DFT results

a single Al adatom at a close-packed step of Al(100) by r2SCAN+rVV10 -> first-neighbor distance to Al at the foot of the step 2.71 Å, magnitude of the Hirshfeld spin moment at the step's foot 0.00 μB
single Mo adatom on one layer of pseudomorphic Al on Ru(0001) by r2SCAN+rVV10 (remark: functionals disagree on its spin; the added element's arrangement is assumed) -> nearest-neighbor Al distance at the saddle point of the minimum-barrier hop 2.53 Å, vertical distance above the clean surface's outermost atom at the saddle of the minimum-barrier hop 2.00 Å, magnitude of the adatom's Hirshfeld spin moment at the transition state of the lowest-barrier hop 3.14 μB